Calculated properties

r²SCAN predicts that a (10$\bar{1}$1)-oriented Sr$_{3}$Nb$_{2}$O$_{8}$ surface (R$\bar{3}$m, #166) has a surface energy γ of 0.63 J/m^2.

r²SCAN predicts that a (110)-oriented Zr$_{3}$Bi surface (I$\bar{4}$, #82) has a surface energy γ of 1.22 J/m^2.

r²SCAN predicts that a (105)-oriented CuCdAuSiSe$_{4}$ surface (I$\bar{4}$, #82) has a surface energy γ of 0.27 J/m^2.

r²SCAN gives a (02$\bar{2}$1)-oriented SrSi$_{4}$O$_{9}$ surface (P321, #150) a surface energy γ of 1.33 J/m^2.

r²SCAN predicts that the (011) surface of GaAl3N4 (Pm) has a surface energy γ of 2.28 J/m^2.

r²SCAN gives a (11$\bar{1}$)-oriented Cu$_{2}$B$_{2}$Se$_{3}$S surface (C2, #5) (a different cut) a surface energy γ of 0.33 J/m^2.

r²SCAN gives a (101)-oriented SrCaSn surface (Pnma, #62) a surface energy γ of 0.69 J/m^2.

r²SCAN predicts that a (110)-oriented Sc$_{2}$TiN$_{3}$ surface (I4/mmm, #139) has a surface energy γ of 1.32 J/m^2.

r²SCAN gives a (103)-oriented Cd$_{4}$O$_{3}$Se surface (I$\bar{4}$2m, #121) a surface energy γ of 0.75 J/m^2.

r²SCAN predicts that the (101) surface of TaNbCu2Al2 (Amm2) has a surface energy γ of 2.43 J/m^2.

r²SCAN gives a (111)-oriented Ru$_{3}$Si surface (Fm$\bar{3}$m, #225) a surface energy γ of 1.84 J/m^2.

r²SCAN+rVV10 gives the (111) surface of (H3O)2TiF6 (P41212) a surface energy γ of 0.22 J/m^2.